Calculated properties

ZnFeAl₂Te₆ (zinc iron aluminum telluride) in P1, triclinic by r2SCAN+rVV10 → E_f -0.36 eV per atom
MoAgSi₂ (molybdenum silver silicide) in P4mm, tetragonal by r²SCAN → E_f 0.00 eV per atom
Y₂CrO₆ (yttrium chromium oxide) in C2/c, monoclinic by r²SCAN → E_f -3.01 eV per atom
ScTi₃Sb₄ (scandium titanium antimonide) in P6₃/mmc, hexagonal by r2SCAN+rVV10 → E_f -0.69 eV per atom
Nb3MnC in Cmcm by GGA-PBEsol → E_f -0.31 eV per atom
Zr₃As (zirconium arsenide) in I4/mmm, tetragonal by r²SCAN → E_f -0.41 eV per atom
Li3WO4(OH) in P63mc by r²SCAN → E_f -2.16 eV per atom
CoB (cobalt boride) in P6̄m2, hexagonal by r²SCAN → E_f 0.00 eV per atom
CaNiSnN₂ (calcium nickel tin nitride) in R3m, rhombohedral by r²SCAN → E_f -0.28 eV per atom
RuSiO₄ in C2/m, monoclinic by r²SCAN → E_f -1.94 eV per atom
ScPtGe₂As₅ in C2/m, monoclinic by r2SCAN+rVV10 → E_f -0.51 eV per atom
tistarite (Ti₂O₃) by r²SCAN → E_f -3.16 eV per atom [experiment: formation enthalpy = -1521 kJ/mol (trigonal, 298 K)]